First-principles data

* Be2SnGeP4 (I-4): PBEsol hole eff. mass (directional harmonic avg.) 0.239 m_e, G<sub>VRH</sub> 57.15 GPa, E<sub>Hill</sub> 139.6 GPa, elastic stiffness constant C<sub>11</sub> 138.9 GPa, elastic stiffness constant C<sub>12</sub> 56.26 GPa
* Cd<sub>2</sub>Si<sub>2</sub>As<sub>3</sub>N (No. 5): r²SCAN hole eff. mass (directional harmonic avg.) 0.592 m_e, alloy formation enthalpy from the I-42d parent compounds CdSiAs<sub>2</sub> and CdSiN<sub>2</sub> 104.8 meV per atom